In8Bi2NiCu (space group I4/mmm) by rVV10 (remark: doubtful: it includes the strain energy of another functional's geometry) -> ΔE_f 0.04 eV per atom
Al2ZrBa3O9 (space group P-3m1) by PBEsol -> compression modulus 151 GPa